First-principles data

compound; space group; system; method; theoretical energy gap [eV]; lab value
B6P; R-3m; -; PBEsol; 2.39; band gap 3.4 eV (rhombohedral, 298 K, indirect)
tetragonal ordered Hf0.5Zr0.5O2; P-4m2; biaxially strained by -1.2% in the (001) plane; GW (G0W0@PBE); 5.94; -
alpha-cristobalite silicon dioxide; P4_32_12; -; PBE+D3(BJ); 6.38; SiO2 (quartz, P3121): band gap 9.0 eV (approximate)
rhombohedral ZnCrF6; R-3; keeping the ZnPtF6 lattice; PBEsol; 0.00; -
ZnGeN2; P-6m2; -; LDA+SOC; 0.00; ZnGeN2 (Pna21): band gap 3.4 eV (vapor-liquid-solid grown, photoluminescence)
Ba3ZrTi2O9; P4/mmm; -; HSE03; 3.01; -
NaCl-type barium sulphide; -; -; GW (G0W0@PBE); 3.56; band gap 3.78 eV
cubic Cs2LiInCl6; Fm-3m; -; PBEsol; 2.64; -